Computed values

Task: estimate the r2SCAN result for CuLaSn (space group P6_3/mmc, #194).
Answer: resistivity ρ_a at T = 300 K 25 micro-ohm cm and resistivity parallel to c at 300 K 98 micro-ohm cm

Q: What does PBEsol + spin-orbit coupling give for Al4Ge2IrY2 (space group I4/mmm, #139)?
A: The resistivity ρ_a at T = 300 K is 19 micro-ohm cm and the resistivity parallel to c at 300 K is 69 micro-ohm cm.

Q: What does r2SCAN give for ScGe3 (space group Cmcm)?
A: The resistivity ρ_a at T = 300 K is 17 micro-ohm cm, the 300 K resistivity in the b direction is 44 micro-ohm cm and the resistivity parallel to c at 300 K is 16 micro-ohm cm.

Q: What does r2SCAN give for Sc2SiTe (space group R-3m)?
A: The resistivity ρ_a at T = 300 K is 21 micro-ohm cm and the resistivity parallel to c at 300 K is 24 micro-ohm cm.

Task: estimate the PBEsol result for AuEuP (space group P6_3/mmc, #194).
Answer: resistivity ρ_a at T = 300 K 37 micro-ohm cm and resistivity parallel to c at 300 K 140 micro-ohm cm

Task: estimate the r2SCAN result for PtSc2 (space group Pnma, #62).
Answer: resistivity ρ_a at T = 300 K 210 micro-ohm cm, 300 K resistivity in the b direction 86 micro-ohm cm and resistivity parallel to c at 300 K 100 micro-ohm cm

Q: What does PBEsol give for FeGe3Mn2 (space group Cmmm, #65)?
A: The resistivity ρ_a at T = 300 K is 40 micro-ohm cm, the 300 K resistivity in the b direction is 52 micro-ohm cm and the resistivity parallel to c at 300 K is 5.0 micro-ohm cm.

Q: What does PBEsol + spin-orbit coupling give for CdI2-type rhodium ditelluride?
A: The resistivity ρ_a at T = 300 K is 23 micro-ohm cm and the resistivity parallel to c at 300 K is 42 micro-ohm cm.

Task: estimate the r2SCAN result for GaRu4ScZr2 (space group R-3m, #166).
Answer: resistivity ρ_a at T = 300 K 15 micro-ohm cm and resistivity parallel to c at 300 K 13 micro-ohm cm

Q: What does PBEsol + spin-orbit coupling give for Pt2RhSn (space group P4/mmm)?
A: The resistivity ρ_a at T = 300 K is 45 micro-ohm cm and the resistivity parallel to c at 300 K is 31 micro-ohm cm.

Q: What does PBEsol + spin-orbit coupling give for AgHf (space group P4/nmm, #129)?
A: The resistivity ρ_a at T = 300 K is 14 micro-ohm cm and the resistivity parallel to c at 300 K is 19 micro-ohm cm.

Task: estimate the r2SCAN result for CaCu5-type Cu5Y (space group P6/mmm, #191).
Answer: resistivity ρ_a at T = 300 K 12 micro-ohm cm and resistivity parallel to c at 300 K 5.5 micro-ohm cm